Calculated properties

compound, case, method, remark, net s spin on the atom (in its PAW sphere) [electrons], net p spin on the atom (in its PAW sphere) [electrons], net d spin on the atom (in its PAW sphere) [electrons]
"InGaZnO₄ (amorphous, low density, 5.53 g/cm³)", "In atom (neighbours O at 2.10, 2.11, 2.11, 2.15 and 2.23 Å; nearest metal Zn at 3.03 Å; 5.03 Å from the defect) at an O vacancy (charge +1; the missing O was bonded to 3 In and 1 Ga; nearest metals In at 1.8 Å, Ga at 2.0 Å, In at 2.5 Å, In at 2.6 Å and Zn at 3.2 Å)", DFT (r2SCAN), a learned potential made the glass; this form is never the stable one in HSE06, 0.005, 0.003, 0.001